First-principles data

ζ-FeZn₁₃, +2% biaxial strain in the (001) plane, other dimensions held by LDA → net magnetization 0.04 μB per atom
VFeNi6 (Fm-3m) by PET-OMat-S (machine-learned potential) → Hill shear modulus 95.51 GPa, E_Hill 246.4 GPa, C11 275.8 GPa, C12 155.5 GPa, C44 130.2 GPa
Re2S2SeTe, sheet by PBE → average nearest-neighbour interatomic distance 2.467 angstrom, vertical distance between the top and bottom atoms 3.811 angstrom, a 3.137 angstrom, cell length b 5.835 angstrom, average distance from the Re site to its 6 nearest neighbors 2.544 angstrom
TaAl (P4/mmm) by MACE-MPA-0 (machine-learned potential) → relative energy E_rel vs. the CuPt-type polymorph -133.4 meV/atom
LaFe₃O₆ (P3m1) by MACE-MPA-0 (machine-learned potential) (remark: not the ground state; doubtful: it relaxed to a cell whose proportions differ from the given one's by over 8%; without LO-TO splitting) → top zone-centre optical mode 591 cm⁻¹
CaHfTa2O8 (P2), -1.6% uniaxial strain along [001] by optB88-vdW → elastic strain energy 1.905 meV/atom, uniaxial normal stress (compression negative) -3.017 GPa
YMnGa (P4/nmm) by PET-OMat-S (machine-learned potential) → Hill shear modulus 30.27 GPa, E_Hill 78.33 GPa, C11 99.23 GPa, C12 37.15 GPa, C13 54.55 GPa, C33 79.54 GPa
defect chalcopyrite HgAl₂Te₄, at 2 GPa by PBEsol → directionally averaged hole effective mass (harmonic mean) 0.225 m_0
Al₄P₃N (Amm2) by GFN1-xTB (tight binding) (remark: without LO-TO splitting) → top zone-centre optical mode 434 cm⁻¹
orthorhombic barium indate by PBEsol → electron effective mass m* 0.25 m_0
PtCoGeSi (Pm) by PBEsol → density 10.71 g cm⁻³, average nearest-neighbour interatomic distance 2.334 angstrom, a 5.360 angstrom, cell length b 3.426 angstrom, lattice parameter c 5.993 angstrom, angle β between the conventional lattice vectors a and c 90.62 °
SnGeSe4 (P2/m), +1% uniaxial strain along [001] by LDA → volume per atom 23.0 Å^3/atom